crystal	case	method	remark	result
Si–N bond-breaking reaction between HF₂⁻ and a cluster mimicking silicon nitride (Si(NH₂)₂F-NH₂) under aqueous conditions	3 added explicit waters, c(etchant) = 1 mol/L, along the associative path	DLPNO-CCSD(T)/CBS//B3LYP-D4 plus ωB97M-V/SMD solvation	this method missed its lab check; the change with temperature is unreliable; ωB97M-V's Si-N barriers are far below those from measured etch rates	lg(k/s⁻¹) per bond from Eyring theory at 80 °C and c(etchant) = 1 mol/L 4.8
amorphous mixed oxide of indium, gallium and zinc in the atomic proportions 1:1:4	In atom (neighbours O at 2.09, 2.11, 2.11, 2.16 and 2.22 Å; nearest metal Zn at 2.96 Å; 4.81 Å from the defect) at an O vacancy holding one H (charge 0; as H on metal; the missing O was bonded to 1 Ga and 2 Zn; nearest metals Ga at 1.8 Å, Zn at 1.9 Å, Zn at 2.1 Å, Zn at 3.2 Å and Zn at 3.2 Å)	LAK on r2SCAN geometries	not checked against measurements; a learned potential made the glass; the isotropic part lacks core polarization; this form is never the stable one in HSE06	A_iso(¹¹⁵In) 70.5 MHz; ¹¹⁵In hyperfine coupling tensor principal component (smallest in magnitude) 67.3 MHz; ¹¹⁵In A-tensor principal value (middle by absolute value) 67.7 MHz; largest-magnitude eigenvalue of the In-115 hyperfine matrix 76.3 MHz